Computed values

At the HSE06 level, interstitial Si inside the layer in free-standing monolayer WSi2N4 shows a most stable charge with Fermi level in mid gap of 0.00 e, a highest stable charge of 1 e and a lowest stable charge of -1 e. At the HSE06 level, Te adatom on free-standing monolayer 2H-WSe$_{2}$ shows a most stable charge with Fermi level in mid gap of 0.00 e and an only stable charge of 0.00 e. According to r2SCAN+rVV10, platinum atom replacing selenium in a free-standing InSe monolayer has a most stable charge with Fermi level in mid gap of 0.00 e. At the HSE06 level, substitutional Ti on the W site in freestanding 2H-WTe$_{2}$ monolayer shows a most stable charge with Fermi level in mid gap of -1 e, a highest stable charge of 0.00 e and a lowest stable charge of -2 e. According to HSE06, the In adatom defect in free-standing monolayer GaSe has a most stable charge with Fermi level in mid gap of 1 e, a highest stable charge of 1 e and a lowest stable charge of -1 e. At the rev-vdW-DF2 level, Ni on Pt's site beside a vacancy of Se in free-standing monolayer 1T-PtSe2 shows a most stable charge with Fermi level in mid gap of 0.00 e. At the rev-vdW-DF2 level, Ti_W point defect in 1L Janus WSSe (2H), free-standing shows a most stable charge with Fermi level in mid gap of -1 e. According to r2SCAN+rVV10, a W-site Nb next to a S-site F in an unsupported 2H-WS$_{2}$ monolayer has a most stable charge with Fermi level in mid gap of 0.00 e. At the dielectric-dependent range-separated hybrid r2SCAN level, Mn on B's site in free-standing monolayer h-BN shows a most stable charge with Fermi level in mid gap of 0.00 e, a highest stable charge of 1 e and a lowest stable charge of -1 e. According to dielectric-dependent range-separated hybrid r2SCAN, substitutional Pb on the Se site in freestanding 2H-MoSe$_{2}$ monolayer has a most stable charge with Fermi level in mid gap of 0.00 e, a highest stable charge of 1 e and a lowest stable charge of -1 e. At the rev-vdW-DF2 level, CH_S in free-standing monolayer 1T-ZrS$_{2}$ shows a most stable charge with Fermi level in mid gap of -1 e. At the rev-vdW-DF2 level, the Cl adatom defect in free-standing monolayer SnO shows a most stable charge with Fermi level in mid gap of -1 e. According to HSE06, interstitial B inside the layer in free-standing monolayer 1T-HfS2 (remark: a further charge may be stable; a charge is only barely stable) has a most stable charge with Fermi level in mid gap of 1 e, a highest stable charge of 2 e and a lowest stable charge of -1 e. At the r2SCAN with HSE06 band edges level, P at the O position in tetragonal lead titanium oxide (Wyckoff 2c, CN = 2 (Ti), d$_{avg}$ = 1.97 Å, μ$_{i}$ = μ$_{i}$(elemental phase)) (remark: an unsure finite-size correction; not checked against measurements) shows a most stable charge with Fermi level in mid gap of 5 e. At the HSE06 level, K at the Al position in AlGa$_{3}$P$_{4}$ (P$\bar{4}$3m, #215) (ordered alloy, chemical potentials referenced to the elemental phases) (remark: not checked against measurements) shows a most stable charge with Fermi level in mid gap of -1 e, a formation energy with Fermi level at valence band top (charge +1) of 4.86 eV, a formation energy with Fermi level at valence band top (charge -1) of 6.04 eV and a formation energy with Fermi level at valence band top (charge -2) of 7.28 eV. According to rev-vdW-DF2, Ga adatom on free-standing monolayer 2H-MoS$_{2}$ has a most stable charge with Fermi level in mid gap of 1 e. At the HSE06 level, C in an interstitial position in trigonal tellurium (Δμ$_{i}$ = 0 for all elements, relative to the elemental phases) (remark: an unsure finite-size correction; a lower state may be missing; not checked against measurements) shows a most stable charge with Fermi level in mid gap of 0.00 e.